With r2SCAN molecular dynamics, we obtain for one impact of a neutral 25 eV Ar atom on fluorinated monoclinic HfO2(-111) at a coverage of 18.3 F nm⁻² (incident at 30° from the normal, on a line that passes 1.72 Å from F 1.0 Å above the top and 1.09 Å from Hf 0.5 Å below the top, slab at 0 K) (remark: one trajectory, not a mean) a highest recoil energy among the slab's fluorine atoms of 6.85 eV.

Calculations on an O atom (bonded to 1 Ga and 2 Zn; 2.98 Å from the defect) at interstitial H (charge -1; as H on metal; nearest metals Ga at 1.6 Å, Zn at 1.8 Å, Zn at 3.0 Å, Ga at 3.4 Å and Ga at 3.4 Å) in non-crystalline Ga-Zn oxide of metal composition Ga:Zn = 2:1 with LAK on r2SCAN geometries (remark: such values missed their lab check; a learned potential made the glass; usually not the lowest form at this charge) yield a ¹⁷O C_Q of 4.86 MHz.

Calculations on N on O's site next to N on O's site in anatase TiO2 (I41/amd) (charge -1, spin 1/2, about C1 symmetry, nucleus: O with 3 Ti at 1.92 to 2.00 Å, 2.53 Å from the atom with the most spin) with r2SCAN on HSE06 geometries (remark: this charge is never the stable one; in a test radical the isotropic part was over 25% off the all-electron value) yield an isotropic ¹⁷O HFCC of -2.19 MHz and a uniaxial hyperfine constant b of the oxygen-17 nucleus (A∥ = a + 2b) of -2.37 MHz.

With RPBE//r2SCAN+rVV10, we obtain for the reaction Mg-O-H* + SiH3(NiPr2) → Mg-O-SiH3* + HNiPr2 (next cycle's ligand exchange; following O-H* + MgCp2 → O-Mg(C5H5)* + CpH and then O-Mg(C5H5)* + H2O → O-Mg(OH)* + CpH; the grafted Mg is bonded to two O and one OH of the surface) on OH-terminated α-cristobalite SiO2(101) with 4.9 OH nm⁻² as single silanols (simulation cell of area 1.63 nm²) (remark: not checked against measurements; includes a rearrangement of the surface; the reference surface relaxed to a lower form; the starting fragment isn't quite the equation's; the surface rearranged as it relaxed) an adsorption energy E_ads of the reactant (negative = exothermic) of -0.01 eV.

Calculations on an ordered monolayer of the alkyne C12H5F17 (R-C≡CH → RCC* + ½ H2, R = 1H,1H,2H,2H-perfluorodecyl) on clean RuAl(110) (2.28 molecules per square nanometre, with 2 in the computational cell) with optB88-vdW on rev-vdW-DF2 geometries (remark: not checked against measurements; r2SCAN+rVV10's magnetism here may be an artefact; noisy by about 0.05 eV) yield a φ (uncoated substrate) of 4.93 eV.

With DFT (r2SCAN), we obtain for interstitial O near the interface of amorphous Al2O3 on amorphous InGaZn4O7 (4.3 Å into the amorphous InGaZn4O7 from interface 1, bonded to 1 Ga + 1 In + 2 Zn at charge 0, bonded to 2 Al + 1 In + 1 Zn at charge -2) (remark: one site in one model; shallow levels aren't counted; includes a wider rearrangement of the stack; the defect moves or rebonds away from this site; its depth differs with its charge) a most stable defect charge state with the Fermi energy at the amorphous InGaZn4O7 valence-band edge of 0.00 e and a stable defect charge for the Fermi level at the bottom of the conduction band of amorphous InGaZn4O7 of -2 e.

Calculations on α-Ga2O3 (R-3c) with 1.56 % of the Ga atoms substituted by Nb, i.e. 6.5×10²⁰ Nb per cm³ (periodic neutral impurities, r2SCAN lattice of the undoped host, spin-orbit coupling neglected) with TASK on r2SCAN geometries (remark: not checked against measurements) yield a theoretical forbidden energy gap of the dopant-free host of 4.573 eV.

Calculations on the aqueous oxidation of the Si-H bond of Si-H on the dimer of a nine-atom cage cut from Si(100) and capped with H (a cluster model of silicon) by peracetic acid (3 further explicit waters, etchant at 1 mol/L, one-step oxidation) with PBE0-D3(BJ)/SMD//B3LYP-D4 (remark: this method missed its lab check) yield a relative Gibbs energy of the TS referenced to separated reactants (Si-O forms, H-O forms, Si-H breaks, O-O breaks, H transfers, 25 °C) of 116.4 kJ mol⁻¹.

Calculations on an In atom (bonded to 6 O; 3.95 Å from the defect) at an O vacancy (charge 0; the missing O was bonded to 3 In; nearest metals In at 1.6 Å, In at 1.9 Å, In at 2.1 Å, In at 3.6 Å and In at 3.6 Å) in non-crystalline In-Zn oxide of metal composition In:Zn = 5:1 with LAK on r2SCAN geometries (remark: such values missed their lab check, which had only other elements; a learned potential made the glass) yield a ¹¹⁵In NQCC (C_Q) of -80 MHz.

Calculations on a Se vacancy–O complex near the amorphous Al2O3/monolayer WSe2 interface (at a depth of 1.6 Å in single-layer WSe2 from interface 1) with r2SCAN+rVV10 (remark: one site in one model; one charge is only metastable; includes a wider rearrangement of the stack; the same calculation in HSE06 missed its lab check) yield a thermodynamic charge transition level ε(0/-1) relative to the valence band maximum of monolayer WSe2 of 1.62 eV.

With ωB97M-V/C-PCM//B3LYP-D4, we obtain for the aqueous cleavage of the Si-O bond of Si(OH)3-OH by H3PO4 (no further explicit waters, etchant at 1 mol/L, associative path) (remark: this method missed its lab check; the change with temperature is unreliable) a base-10 logarithm of the per-bond Eyring rate in s⁻¹ at 80 °C and an etchant concentration of 1 mol L⁻¹ of 2.6 and a base-10 logarithm of the per-bond Eyring rate in s⁻¹ at 160 °C and an etchant concentration of 1 mol L⁻¹ of 2.9.

Calculations on anatase TiO2 with 3 Ta for Ti and 1 Li for Ti in 16 formula units (lowest arrangement found, stress-free, space group Pmm2, the ideal anatase cell's axes a ≤ b, single domain at 0 K and fixed strain) with r2SCAN+rVV10 with PBEsol's Born charges and ε∞ (remark: this method missed its lab check) yield a dielectric constant along b between fields of ±1 MV/cm of 73.1, a field-induced polarization along b at 1 MV/cm of 6.39 μC/cm2 and a Wst (1 MV/cm, E ∥ b) of 2.98 J/cm³.

With hybrid DFT (HSE06), we obtain for the Al-O pair (Al_Si–O_N) in β-Si3N4 (N sublattice position coordinated by 3 Si atoms, mean separation 1.73 Å, total spin magnetization 0 μB (charge state 0), 1 μB (charge state -1)) (remark: one charge is never the lowest (negative U); from an extrapolated curve; such values missed their lab check) a lattice relaxation energy in charge state -1, starting from the relaxed structure of charge state 0 of 2.10 eV.

With DFT (r2SCAN), we obtain for the recoil ejection of F from the surface of Si(110) with singly terminated top-layer atoms (0.8 per nm² carrying F instead of H, any others keeping H) (1.25 nm² slab at 0 K, outermost F launched along the outward normal, 1 bond to substrate Si) a d(F–Si) for the bond to the surface before the kick of 1.63 Å and an atoms-in-molecules (AIM) charge on the kicked F before the impulse of -0.86 e.

With RPBE//rev-vdW-DF2, we obtain for the surface reaction N2O(ad) → NO(ad) + N(ad) on ethylbenzene-modified Mo(110) (1.7 molecules nm⁻²) (1.75 nm² cell, PhEt: ethylbenzene) (remark: it may split as it lands; the search may have missed a lower arrangement of the layer) an intrinsic activation energy of the surface step, from the adsorbed reactant of 0.40 eV.

With hybrid DFT (HSE06), we obtain for a Si dangling bond back-bonded to three O atoms near the interface of SiO2 on Si0.75Ge0.25(110) strained to Si (4.3 Å into the amorphous SiO2 from interface 2, total charge 0, reaction: Si-H + NH3 → Si-NH2 + H2) (remark: one path at one site in one model; an end point may not be fully relaxed; may include a change elsewhere in the stack; the path dips below its start; the reactants have a lower arrangement; not checked against measurements) an initial-state energy EIS referenced to the isolated neutral passivated dangling bond and NH3(g) of 0.85 eV.